First-principles data

[DFT-r2SCAN] 2H-aluminum nitride, boron-for-aluminum substitution complexed with a vacancy on the nitrogen sublattice, total magnetic moment 1 μB for q = -2 and 0 μB for q = -3, metastable configuration at q = -2 (remark: it has rearranged away from the named sites; one charge is never the lowest (negative U); the same atoms are lower as another defect; such barriers missed their lab check, and real ones can be far lower): height of the crossing point above the initial-state minimum in the configuration coordinate diagram, electron capture at q = -2 = 0.07 eV, electron capture barrier from Marcus theory (initial charge state -2) = 0.06 eV
[DFT-HSE06] 4H-SiC in P63mc, S on C's site next to interstitial O, 4H polytype, charge +1, spin 1/2, on the quasi-cubic site of C, about C1 symmetry, nucleus: C with 3 Si at 1.80 to 1.90 Å, with the most spin (remark: this charge is never the stable one): ¹³C isotropic hyperfine parameter a_iso = 74.8 MHz, dipolar ¹³C hyperfine coupling constant T (A∥ = a_iso + 2T) = 58.5 MHz, local spin population from Voronoi analysis = 0.615 electrons, s-projected spin magnetization within the atom's PAW sphere = 0.022 electrons, p-orbital spin population in the atom's PAW sphere = 0.327 electrons
[HSE06 (relaxed in HSE06)] one excess H₂O, molecular or hydrolysed into two hydroxyls, in a-InZnO (In:Zn = 1:3) (remark: a learned potential made the glass; not checked against measurements, and a related check on crystals missed; the sites that gave a value needn't be typical): standard deviation of the dissociation energy into two hydroxyls over sites next to voids = 0.14 eV
[r²SCAN + T-matrix and Boltzmann transport] cubic gallium antimonide, tin-for-antimony substitution, q = -1, n_def = 1 × 10²⁰ cm⁻³, no scattering by free carriers (remark: this method missed its lab check on dopants that give free carriers; the defect's scattering is probably a little low): relative decrease in lattice thermal conductivity κL at 300 K = 10 %, Δ(1/κ) at 300 K = 3.1 m K/kW
[DFT-r2SCAN] AlTi2C in P6_3/mmc, potassium diffusing by the vacancy mechanism, substitutional on the Al site, paired with V_Al (remark: a structure wasn't relaxed in its final electronic state): Bader atomic charge of potassium in the transition-state configuration = 0.45 e, K magnetic moment at the saddle point = 0 Bohr magnetons, saddle-point relaxation volume = 13.7 Å³, shortest K-Ti interatomic distance at the saddle point = 2.86 Å, shortest K-Al interatomic distance at the saddle point = 3.19 Å
[optB86b-vdW] bilayer of CdI2-type ZnBr2 on PtSe2 with parallel layers in AbC/AbC stacking, bottom-up stacking notation, uppercase anions, strained into a commensurate 1×1 cell (remark: not checked against measurements; sensitive to the choice of valence shells): d_int (distance between the layers' facing atomic planes) = 3.131 Å
[LAK on r²SCAN geometries] reduced-density amorphous InGaZnO4 (ρ = 5.24 g cm⁻³), H atom (of a hydroxyl; nearest O at 0.987 and 1.76 Å; its O has Zn at 2.00 Å (which has 4 O), Zn at 2.06 Å (4 O), Zn at 2.11 Å (4 O)) at interstitial H (charge +1; as a hydroxyl; nearest metals Zn at 2.4 Å, Zn at 2.4 Å, Zn at 2.7 Å, In at 2.8 Å and Ga at 2.9 Å) (remark: such values missed their lab check, which had only other elements; a learned potential made the glass; includes a lasting rearrangement of the glass): quadrupolar coupling C_Q(²H) = 0.224 MHz, EFG tensor asymmetry = 0.09
[r²SCAN ΔSCF on r²SCAN+rVV10 geometries] clean (-111)-oriented monoclinic HfO2 surface, O atom (bonded to C, and to Hf of the surface; O-C 1.17 Å, O-surface Hf 2.41 Å; one of 2 alike) of intact adsorbed W(CO)6, coverage 0.76 × 10¹⁴ cm⁻² (remark: its lab check passed, but had no case like this): O 1s binding energy (referenced to the vacuum level of the adsorbate-free surface, calibrated to one measured line) = 538.29 eV, O 1s chemical shift referenced to the substrate's own O 1s line = 2.81 eV, initial-state part of BE(O 1s) − BE(substrate O 1s) = 2.32 eV, final-state component of the O 1s CLS (referenced to the substrate line) = 0.49 eV
[r²SCAN+rVV10] (111) surface of germanium with one H atop every top-layer Ge atom, etch step Br2(g) → Br (on a further Ge) + Br (on the site's own Ge), with the surface's Ge-Ge and Ge-Ge (the named bond) parted (the first reaction of Br2 near the Ge-Ge back bond of (*Ge)2GeBr2; once the site has reacted with 1 HBr), in-plane supercell area: 1.25 nm2 (remark: not checked against measurements): adsorption energy before reaction (negative if bound) = -0.48 eV, reaction energy from the separated reactants to the product = -0.12 eV
[r²SCAN+rVV10] a-SiOCN containing 11 at.% H (Si40O40N18C10H14 cell), reaction Si-O + CH3OH → Si-OCH3 + H-O of one molecule with one Si-O bond, lowest located in a site search for this bond type (remark: barely checked against measurements; the glass is a bond-switching model; probably about 0.2 eV too low, to judge by coupled cluster on molecules): relative TS energy ΔETS (w.r.t. the gas-phase reactant and guest-free glass) = 0.00 eV
[rev-vdW-DF2//r²SCAN+rVV10] otherwise clean AlAs(110) surface, reaction In(CH3)2* → InCH3* + CH3(g) (desorption of a radical) at a surface As atom, 1.36 nm² simulation cell (remark: not checked against measurements): energy of desorption = 2.20 eV
[r²SCAN+rVV10] α-cristobalite SiO2(101) with 4.9 single silanols per nm², reaction O-Zr(C5H5)(NMe2)2* + H2O2 → O-Zr(C5H5)(NMe2)(OOH)* + HNMe2 (co-reactant's ligand exchange; following O-H* + ZrCp(NMe2)3 → O-Zr(C5H5)(NMe2)2* + HNMe2; the grafted Zr is bonded to one O of the surface), 1.63 nm² cell: lower bound on the magnitude of the TS imaginary frequency = 250 cm⁻¹